DFT results

r2SCAN+rVV10 with HSE06 band edges run on hexagonal CdS (10-10) grown on Ba2HfS4 (001), lattice match 2 finished: valence-band offset (CdS minus Ba2HfS4) = -0.610 eV, conduction-band offset (CdS minus Ba2HfS4) = -0.0416 eV